Al2 As1 Ga1 In1 N3 (#6) by GGA-PBEsol => mean atomic volume 14 Å³/atom